DFT results

gallium nitride (GaN), Mn-Ca pair (Mn_Ga–Ca_Ga), charge -1, spin 2, about Cs symmetry, nucleus: Ga with 4 N at 1.92 to 1.96 Å, 3.21 Å from the atom with the most spin, mean of 2 alike
functional: DD-PBE0 on HSE06 geometries
remark: the isotropic part lacks core polarization
isotropic hf interaction constant a of ⁶⁹Ga: 15.3 MHz
axial hyperfine coupling constant b of ⁶⁹Ga (with A∥ = a + 2b): 1.02 MHz

β-Ga2O3, Mg-In pair (Mg_Ga–In_Ga), charge 0, spin 1/2, on the Ga site with 6 O at a mean 2.00 Å and the Ga site with 6 O at a mean 2.00 Å, about C1 symmetry, nucleus: Ga with 4 O at 1.81 to 1.91 Å, 1.91 Å from the atom with the most spin
functional: DD-PBE0 on HSE06 geometries
remark: the isotropic part lacks core polarization
isotropic hf interaction constant a of ⁶⁹Ga: -77.1 MHz
axial hyperfine coupling constant b of ⁶⁹Ga (with A∥ = a + 2b): 2.25 MHz

gallium arsenide (GaAs), H-B pair (H_i–B_Ga), charge 0, spin 1/2, about C3v symmetry, nucleus: Ga with 4 As at 2.43 to 2.45 Å, 2.43 Å from the atom with the most spin, mean of 3 alike
functional: DD-PBE0 on HSE06 geometries
remark: the isotropic part lacks core polarization
isotropic hf interaction constant a of ⁶⁹Ga: -45.8 MHz
axial hyperfine coupling constant b of ⁶⁹Ga (with A∥ = a + 2b): 0.05 MHz